DFT results

Ge$_3$CSi$_6$ (space group Cm) / AM05 (remark: doubtful: it includes the strain energy of another functional's geometry) / mixing energy relative to Ge$_2$Si$_3$ and C$_2$Si$_3$ in the Cm structure: 50.46 meV atom⁻¹